reaction of HfF₄ with HBr to form HfBrF₃ and HF in the gas phase by ωB97X-D3(BJ) -> Hf-Br distance (new bond in the first product) 2.48 Å, Hf-Br Mayer bond order (new bond in the first product) 1.06, Hirshfeld charge on the Hf in the first product 0.93 e, H-F distance (new bond in the second product) 0.93 Å, H-F Mayer bond order (new bond in the second product) 0.97